Calculated properties

With r²SCAN, we obtain for the (010) face of orthorhombic iron(III) oxide (No. 63) a work function Φ of 6.28 eV. In experiments on Fe2O3 (R-3c), the work function is 5.4 eV (average for clean surface).
Calculations on monoclinic Sr₆CuFe₂WO₁₄ (No. 5) with r2SCAN+U (remark: the magnetic order is undecided) yield a net magnetization of 0.29 μB/atom.
With r2SCAN+rVV10, we obtain for tetragonal cadmium indium tin phosphide (CdIn₂SnP₄) (No. 82) a hydrogenic donor ionization energy ED of 6.0 meV, a donor Bohr radius of 92.7 Å and a static permittivity εs in the screened Coulomb potential of a point charge of 13.0.
With r²SCAN, we obtain for the (100) surface of SbO2F (P21/c) a specific surface energy of 0.04 J/m2.
Calculations on tetragonal magnesium zinc scandium selenide (Mg₃ZnSc₈Se₁₆) (No. 115) with r²SCAN yield a bulk modulus B of 64 GPa.
With r2SCAN+rVV10, we obtain for monoclinic CdF₂·H₂O (No. 4) an energy above the lowest-energy combination of other phases of 34 meV/atom.
Calculations on Ca3ZnO4 (P3121) with r²SCAN yield a bulk modulus B of 112 GPa.
Calculations on the (201) face of monoclinic lithium manganese sulfide (LiMnS₂) (No. 12) with r²SCAN yield a specific surface energy of 0.47 J/m2.
With r²SCAN, we obtain for rhombohedral KAcONH (No. 160) a mean atomic volume of 17.4 Å^3/atom.
Calculations on the (0001) face of rhombohedral iron cobalt nickel boride (Fe₃Co₁₄Ni₆B₆) (No. 166) with r²SCAN (remark: on (0001), with the saddle 0.01 eV below the gas) yield a ΔE‡_diss from H₂O(g) (r²SCAN) of 0.00 eV.
With r²SCAN, we obtain for the (010) face of orthorhombic cobalt aluminum germanide (CoAlGe) (No. 62) (no spin) a specific surface energy of 1.49 J/m2.
With r²SCAN, we obtain for cubic copper aluminum oxide (CuAl₅O₈) (No. 212) a modulus of rigidity (G) of 115 GPa and a Young's modulus of 294 GPa.
Calculations on monoclinic Ba₃Si₂Te₂ (No. 13) with r2SCANh yield a formation energy of -1.34 eV/atom.
Calculations on the (0001) face of hexagonal tantalum niobium indium carbide (TaNbInC) (No. 194) with r²SCAN yield a work function Φ of 3.96 eV.
Calculations on Cd on the Ag site in monoclinic silver(I) oxalate (No. 14) with derived from HSE06, and from the study of a defect (r2SCAN, against HSE06's band edges) yield a formation energy of the ionized donor at the CBM of 2.60 eV.
With r²SCAN, we obtain for orthorhombic yttrium platinum silicide (Y₂PtSi₆) (No. 64) a bulk modulus B of 120 GPa.
With r²SCAN, we obtain for tetragonal ZnBe(CN₂)₂ (No. 122) a modulus of rigidity (G) of 29 GPa and a Young's modulus of 79 GPa.
Calculations on a neutral vacancy on the Y sublattice in monoclinic intermetallic LuY₉Co₈Al₆ (No. 6) with r²SCAN yield a change in total cell magnetization due to one vacancy of 0.29 Bohr magnetons.
Calculations on MgInAsTe (P3m1) (temperature: 300, doping: 19) with r2SCAN with spin-orbit coupling yield an electron conductivity effective mass at 300 K and a carrier concentration of 10¹⁹ cm⁻³ of 0.10 mₑ, an n-type PF_max (300 K, τ = 10 fs) of 1.1 μW/(cm K²), a maximum n-type power factor along the best axis at 300 K (τ = 10 fs) of 1.4 μW/(cm K²), a transport effective mass at a hole density of 10¹⁹ cm⁻³ and 300 K of 0.60 mₑ, a maximum p-type power factor at 300 K (τ = 10 fs) of 4.6 μW/(cm K²) and a maximum p-type power factor along the best axis at 300 K (τ = 10 fs) of 4.8 μW/(cm K²).
With r²SCAN, we obtain for tetragonal HfTiSiSe₂ (No. 129) a mean atomic volume of 18.9 Å^3/atom.
With r2SCAN+rVV10, we obtain for orthorhombic gallium thorium nitride (GaThN) (No. 63) a mean atomic volume of 20.6 Å^3/atom.
Calculations on the (10-14) face of rhombohedral scandium nitride (Sc₅N₄) (No. 166) with r2SCAN+rVV10 yield a specific surface energy of 2.06 J/m2.
With r²SCAN, we obtain for the (11-22) face of hexagonal Sr₅V₃O₁₂I (No. 176) (remark: perhaps lowered by a distortion) a specific surface energy of 0.63 J/m2.
Calculations on LiHfNiAl (F-43m) with r²SCAN yield a mean atomic volume of 14.1 Å^3/atom.